Calculated properties

r2SCAN+rVV10 run on polar Pca2_1 Hf0.5Zr0.5O2(001) slab between the (110) faces of two molybdenum electrodes shorted together, 8 cation planes thick, ordered alloy, bcc Mo strained to fit the film, abrupt single-domain model, polarization counted from cubic fluorite, with La in place of all the outermost cations and 1/2 O removed for each outermost cation at its top interface, polarized toward the top interface, at the interface that the polarization points away from (remark: not checked against measurements) finished: areal density of contacts from the film's O to the electrode's Mo = 18.9 per nm², shortest length of contacts from the film's O to the electrode's Mo = 2.07 Å, mean length of contacts from the film's O to the electrode's Mo = 2.19 Å, areal density of contacts from the film's Hf to the electrode's Mo = 12.6 per nm², shortest length of contacts from the film's Hf to the electrode's Mo = 2.94 Å, mean length of contacts from the film's Hf to the electrode's Mo = 3.41 Å